Calculated properties

Q: What does r2SCAN shifted to the HSE06 gap give for Ag₃Sc(PO₄)₂ (space group C2/m)?
A: The RI (long-wavelength limit) is 1.88, the high-frequency dielectric constant is 3.52, the refractive index at 589 nm is 1.91, the Δn(λ → ∞) is 0.044, the birefringence (λ = 589 nm) is 0.050 and the Abbe no. is 36.

Task: estimate the r2SCAN+rVV10 result for Ni₂SbSe₂ (space group P6₃/mmc).
Answer: resistivity–mean free path product along the worst axis 47.6 ×10⁻¹⁶ Ω m²

Q: What does r2SCAN meta-GGA give for Hf₄AuC₂N (space group R3̄m)?
A: The mean atomic volume is 14 A^3/atom.

Task: estimate the r2SCAN meta-GGA result for Rh₄Pt₂In₂B (space group I4/mmm).
Answer: ε″ (interband, 3 eV) 12 and ε″ (interband, 5 eV) 7.8

Q: What does r2SCAN meta-GGA give for MnCo₃N (space group Pm3̄m)?
A: The L* is 75, the CIE 1976 a* coordinate is -1, the b* coordinate in CIELAB colour space is -3 and the metric chroma C*ab is 3.

Q: What does r2SCAN+U give for Ca₂PbCuF₈ (space group P1̄)?
A: The calculated Eg is 2.3 eV.

Task: estimate the r2SCAN+rVV10 result for La4ZnSe2S (space group P2/m).
Answer: shortest La–S bond length 2.98 Å, shortest La–Zn bond length 3.02 Å and shortest La–Se bond length 3.04 Å

Task: estimate the r2SCAN+U result for CrTiAsO6 (space group P-31c).
Answer: ratio of bulk modulus to shear modulus 1.74, longitudinal wave speed cL 8.55 km s⁻¹, shear-wave speed cs 4.87 km s⁻¹, mean sound velocity vm 5.42 km s⁻¹, Debye temp. 753 K and minimum lattice thermal conductivity 2.2 W m-1 K-1

Task: estimate the r2SCAN+U+rVV10 result for TlVBr₂F (space group P4/mmm).
Answer: ΔEf -1.6 eV/atom

Q: What does HSE06 hybrid DFT give for KPdHCl₆ (space group P1̄)?
A: The calculated Eg is 2.1 eV.

Task: estimate the r2SCAN meta-GGA result for La₄Ru₂Cu (space group Cm).
Answer: ΔEf -0.2 eV/atom

Task: estimate the r2SCAN meta-GGA result for the 119Sn nuclear gamma resonance (NGR) spectrum of Mn₇Sn(PO₄)₁₂ (space group P1).
Answer: Sn IS vs. CaSnO₃ or SnO₂ -0.26 mm/s, Sn quadrupole splitting -0.31 mm/s, main component Vzz of the EFG tensor at Sn 3.53 ×10²¹ V/m² and asymmetry parameter η of the Sn EFG tensor 0.55

Q: What does r2SCAN shifted to the HSE06 gap give for RbLi₆SbO₆ (space group R3̄m)?
A: The RI (long-wavelength limit) is 1.73, the high-frequency dielectric constant is 2.99, the refractive index at 589 nm is 1.75, the Δn(λ → ∞) is 0.030, the birefringence (λ = 589 nm) is 0.031 and the Abbe no. is 50.

Task: estimate the r2SCAN+U result for Mo₂O₂(PO₄)(P₂O₇) (space group P2₁/c).
Answer: mean Mo Bader volume 9.3 Å^3, mean P Bader volume 2.8 Å^3 and mean O Bader volume 16.3 Å^3

Task: estimate the r2SCAN meta-GGA result for La₅Si₃ (space group P6₃/mcm).
Answer: ΔEf -0.6 eV/atom

Q: What does r2SCAN+rVV10 give for La₃P₂S (space group Immm)?
A: The D(EF) is 0.28 per eV per atom.